Computed values

DFT-r2SCAN predicts that P4̅m2 InAlP2 with C at 1.4×10²¹ cm⁻³ on 6.25% of P sites (ordered-alloy model without spin-orbit coupling, periodic arrangement of neutral dopant atoms, undoped bulk r2SCAN cell dimensions) (remark: not checked against measurements) has a separation above the conduction band edge of the valley at 0.21 of the way from Γ to Z, undoped host of 0.134 eV, a change in the conduction valley energy at 0.21 of the Γ→Z path relative to the band edge due to doping of -0.071 eV, a R electron valley energy relative to the conduction band bottom in the undoped host of 0.267 eV and a doped-minus-undoped energy of the conduction valley at R relative to the conduction band edge of -0.063 eV.